- RbHgBiBr6 (rubidium mercury bismuth bromide) (space group P312): MACE-MPA-0+D3(BJ) (machine-learned potential) lowest optical phonon at the zone centre (negative if imaginary) 14.45 cm⁻¹
- Y2GeCl2 (space group R-3m): vdW-DF2 lowest optical phonon at the zone centre (negative if imaginary) 92.25 cm⁻¹
- SrMnF6 (strontium manganese fluoride) (space group R-3m): PBEsol+U lowest optical phonon at the zone centre (negative if imaginary) -28.66 cm⁻¹
- intermetallic NiAl5 (space group P4/mmm): EAM (force field) lowest optical phonon at the zone centre (negative if imaginary) 107.4 cm⁻¹